Calculated properties

Crystal  Space group  System  Theory  Remark  Result
slab model of the orthorhombic Pca21 HfO₂ (100) surface (free-standing, 6 cation layers)  -  polar axis c, 1×2 cell, bare, doped with 1 La for Hf and 1 interstitial H per 51 Å² cell, dopants in the second cation layer  one-shot HSE06 on r2SCAN+rVV10 orbitals and geometries  not checked against measurements; includes a lasting rearrangement of the host; includes a move of the H to the surface; the k-mesh can miss a band edge  ionisation energy (face near the dopants) 7.60 eV; ionisation energy (far face) 8.45 eV; electron affinity (face near the dopants) 2.21 eV; electron affinity (far face) 3.06 eV; computed band gap (counting any surface states) 5.4 eV
anatase (TiO₂)_8 containing 4 substitutional Ge at Ti positions  -  one SQS supercell relaxed to zero stress, P2221 symmetry  r2SCAN+rVV10  not checked against measurements  mean bond length of Ge 1.892 Å; shortest bond of Ge 1.881 Å; effective coordination number of Ge 6; largest displacement of Ge from its ideal site 0.07 Å; mean bond length of Ti 1.940 Å; shortest bond of Ti 1.919 Å
amorphous InGaZnO4 (cooled at 3 K/ps)  -  O atom (bonded to 1 In, 1 Ga and 2 Zn; 2.57 Å from the defect) at interstitial H (charge +1; as a hydroxyl; nearest metals In at 2.3 Å, Zn at 2.4 Å, Zn at 2.4 Å, Ga at 2.7 Å and In at 2.8 Å)  r2SCAN  not checked against measurements; a learned potential made the glass; includes a lasting rearrangement of the glass; without the cell's charged background, about 0.2 eV higher per unit of positive charge; with the core hole its sign may differ  initial-state O 1s binding-energy shift (relative to its element's mean in the defect-free film) 0.20 eV; initial-state O 1s binding-energy shift (relative to the same atom without the defect) -0.05 eV
additional H atom in a-Ta₄N₅  -  in one cell, at the highest saddle of the easiest endless path, with nearby atoms N 1.35, Ta 1.91, Ta 2.03 Å away  r2SCAN  a learned potential made the glass  imaginary vibrational frequency of H in the fixed host (lowest of three modes) 1186 cm⁻¹; vibrational frequency of H in the fixed host (middle of three modes) 1040 cm⁻¹; vibrational frequency of H in the fixed host (highest of three modes) 1603 cm⁻¹
an isolated pair of neutral Cu and Re atoms  -  lowest electronic state found, spin-unrestricted  scalar-relativistic r2SCAN  -  expectation value of S² (1.4 Å apart) 6.01; expectation value of S² (1.5 Å apart) 6.06; expectation value of S² (1.6 Å apart) 6.07; expectation value of S² (1.8 Å apart) 12.03; expectation value of S² (2 Å apart) 12.04; expectation value of S² (2.2 Å apart) 12.05
Si₂N₂O in non-crystalline form  -  reaction Si-O + HBr → Si-Br + H-O of one molecule with one Si-O bond, lowest value found among bonds of this type  PBE0-D3(BJ) on r2SCAN+rVV10 geometries  barely checked against measurements; a learned potential made the glass; probably about 0.2 eV too low, to judge by coupled cluster on molecules; the attacked bond doesn't fully break  transition-state energy (relative to the free gas and the empty glass) 0.36 eV
cubic Y₂O₃  Ia-3, #206  F replacing O, charge -1, atom: Y with 5 O at 2.25 to 2.35 Å and 1 F at 2.32 Å, 2.2 Å from the defect  r2SCAN ΔSCF  such values missed their lab check, which had only other elements  core-level Y 3d binding-energy shift (relative to the same site in the perfect crystal) -0.52 eV; core-level Y 3d binding-energy shift (relative to the mean over Y's sites in the perfect crystal) -0.55 eV; initial-state part of the Y 3d shift (relative to the same site in the perfect crystal) -0.09 eV; final-state (screening) part of the Y 3d shift (relative to the same site in the perfect crystal) -0.43 eV
β-Si₃N₄(0001) with 6.0 NH₂/nm² and 6.0 NH/nm²  -  band of the Si-N stretch of NH2 bonded to Si (mixed with the motion of the slab's own bonds; one mode per cell) at the reacting site before the step N-H* + SiMe3Cl → N-SiMe3* + HCl, 1.5 nm² per periodic cell  rev-vdW-DF2  such values missed their lab check in r2SCAN+rVV10  harmonic wavenumber 811 cm-1
the gas-phase dissociative ionization e⁻ + IrCp2 → IrCp + Cp⁺ + 2 e⁻  -  -  B2GP-PLYP-D3(BJ)//ωB97X-D3(BJ)  not checked against measurements  thermochemical threshold energy at 0 K 13.07 eV
amorphous Al2O3 with 7.2 OH per nm²  -  reaction [C5H5N]* + MoO2Cl2 → [C5H5N]·MoO2Cl2 at a full inhibitor layer of pyridine (bound by pyridine → pyridine*; 0.9 per nm²), 1.11 nm² cell, gas at 10 Pa  transition-state theory on rev-vdW-DF2//r2SCAN+rVV10  not checked against measurements; one patch of a glass that a learned potential made; the slab has a lower form; with estimated vibrations  log10 of the rate constant of the reaction from the adsorbed state in s⁻¹ (400 °C) 1.1
the gas-phase reaction NH3 + cyclo[OSiH2OSiH2OSiH2] → NH2SiH2OSiH2OSiH2OH  -  second reactant: a molecular model of a siloxane ring of three Si; surface modeled: silica  ωB97X-D3(BJ)  -  H-N distance (reacting bond in the first reactant) 1.01 Å; H-N Mayer bond order (reacting bond in the first reactant) 1.00; Si-O distance (reacting bond in the second reactant) 1.64 Å; Si-O Mayer bond order (reacting bond in the second reactant) 1.11; Hirshfeld charge on the Si at the reaction site in the second reactant 0.51 e
methyl-functionalized amorphous SiO₂ (model of SiOCH) with 2.8 Si-CH₃/nm² and 1.4 OH/nm²  -  inhibitor layer of tris(dimethylamino)(methyl)silane (bound by SiMe(NMe2)3 + H* → SiC5H15N2* + C2H7N), in-plane cell area 1.45 nm²  rev-vdW-DF2//r2SCAN+rVV10  r2SCAN+rVV10 missed its lab check on layers' densities and losses; another form might fill its gaps; one patch of a glass that a learned potential made; the slab may have a lower form  reaction energy per added molecule (from 0 to 0.7 per nm²) -1.09 eV; reaction energy per added molecule (from 0.7 to 1.4 per nm²) 0.30 eV
reaction [Pb(H₂PO₄)(H₂O)₄]⁺ ⇌ [Pb(HPO₄)(H₂O)₃] + H₂O + H⁺ in aqueous solution  -  ligand, in any protonation state: phosphate  DLPNO-CCSD(T)/CBS//B3LYP-D4 plus ωB97M-V/SMD solvation with no outer waters and a literature proton hydration energy  the same calculation in ωB97M-V/SMD missed its lab check; the method's mean absolute error on like measurements is 4.4 log units  pKa at 25 °C 3.1
amorphous In-Ga-Zn oxide (In:Ga:Zn = 2:1:1)  -  In atom (bonded to 5 O; to 6 O without the defect; 2.46 Å from the defect) at an O vacancy holding one H (charge -1; as H on metal; the missing O was bonded to 2 In and 2 Zn; nearest metals Zn at 1.5 Å, Zn at 2.1 Å, In at 2.5 Å, In at 2.5 Å and In at 2.9 Å)  r2SCAN  such values missed their lab check, which had only other elements; a learned potential made the glass; it may ionize in a larger cell; metals trap two of the electrons, and in HSE06 such forms are almost never as stable as charge +1; includes a lasting rearrangement of the glass  quadrupole coupling C_Q of ¹¹⁵In 234 MHz; field-gradient asymmetry η 0.62
gaseous RuEt⁻  -  triplet, anion of: ethylruthenium  PBE0-D3(BJ)//ωB97X-D3(BJ)  the singlet is spin-contaminated, so the true gap is probably about twice this  electronic energy of the singlet relative to the triplet 0.53 eV
ScCu₄Sn  F-43m, #216  geometry optimized at the r²SCAN level  HSE06  the lattice has imaginary phonons at 295 K in one or more functionals  product ρλ of resistivity and mean free path (constant mean free path) 12.4 ×10⁻¹⁶ Ω m²
Ni₃Si  Pm-3m, #221  0.2 at% Ni above stoichiometry  PBEsol + transition-state theory with r2SCAN vibrations  the same calculation in r2SCAN missed its lab check on diffusion in compounds  Arrhenius activation energy at 300 °C of the net-transport (not tracer) diffusivity of Ni 3.04 eV; log10 of the net-transport (not tracer) diffusivity of Ni in cm²/s at 100 °C -40.8; log10 of the net-transport (not tracer) diffusivity of Ni in cm²/s at 300 °C -26.5; log10 of the net-transport (not tracer) diffusivity of Ni in cm²/s at 400 °C -22.5
Si  -  substitutional Ga impurity, ground-state structure at each charge state q  DD-r2SCAN  -  isotropic principal value of the elastic dipole (positive if it expands the crystal) (charge -1, Fermi level at the valence band top) 1.7 eV
W in place of one Mo atom 2.1 Å below the Mo(110) surface  -  -  rev-vdW-DF2  -  height of W above the clean surface's top atoms -2.13 Å; displacement of W from the lattice site 0.00 Å; distance from W to the nearest Mo 2.66 Å; Bader charge of W -0.07 e; largest displacement of a host atom 0.02 Å
the aqueous half-reaction [VF3(H2O)3] + e⁻ ⇌ [VF3(H2O)3]⁻  -  -  r2SCAN-D4/SMD//B3LYP-D4 with 12 explicit outer waters  the method's mean absolute error on like measurements is 0.30 V  standard reduction potential vs SHE -0.87 V
CH₂N(C)CHC* → CH₂NC* + CHC* reaction on nickel-terminated δ-Ni₂Si(100) (axes b < a < c)  -  -  RPBE//rev-vdW-DF2  -  activation barrier from the adsorbed reactant 0.85 eV
free pair of neutral lithium and yttrium atoms  -  spin-polarized (unrestricted), lowest state found  scalar-relativistic r2SCAN  -  net number of unpaired spins (1.4 Å apart) 2; net number of unpaired spins (1.5 Å apart) 2; net number of unpaired spins (1.6 Å apart) 2; net number of unpaired spins (1.8 Å apart) 2
Ta  Im-3m, #229  uniaxial strain εzz, z ⊥ (100), εxx = εyy = εxy = 0  r2SCAN  -  strain energy (at 18% tensile strain) 346.2 meV/atom
Pd  Fm-3m, #225  S interstitial, ground-state configuration, S adjacent to 6 Pd, S₂ gas as the S reservoir  RPBE on rescaled r2SCAN geometries  not checked against measurements; run without spin, though r2SCAN would give the crystal moments  solution energy (without zero-point energy) -0.20 eV; solution energy (with zero-point energy from r2SCAN) -0.14 eV